Calculated properties

formula; space group; method; remark; net spin moment [μ_B/atom]
KSrFe4P4; #65; DFT (r2SCAN); -; 0.00
Na2ZrS3; #12; r²SCAN+rVV10; -; 0.00
SnICl; #62; r²SCAN+rVV10; -; 0.00
NpO3; #12; DFT (r2SCAN); -; 0.00
Heusler Ni2MnGe; #225; DFT-PBE; -; 0.99
NiInSn; #166; DFT (r2SCAN); -; 0.00
CaTe; #194; DFT (r2SCAN); -; 0.00
GaN; -; DFT (r2SCAN); -; 0.00
olivine LiInGeO4; -; r²SCAN+rVV10; -; 0.00
MoAlGe; #43; DFT (r2SCAN); -; 0.00
NdMg2Rh; Cmcm; DFT (r2SCAN); 4f moments left out; 0.00
WMo2Fe2P5; #187; DFT (r2SCAN); the magnetic order is undecided; 0.00
ThUAl6; #187; DFT-PBE; -; 0.00
Pb2HfGeO6; R3; r²SCAN+rVV10; -; 0.00
BaDyCuTe3; #63; r²SCAN+rVV10; 4f moments left out; 0.00
cubic CsCdBr3; -; r²SCAN+rVV10; -; 0.00